First-principles data

HSE06 predicts that ordered Ga0.75Al0.25P0.25As0.75 (P3m1, no. 156) (-1% biaxial strain in the (0001) plane) has an average volume per atom of 21.9 Å^3/atom.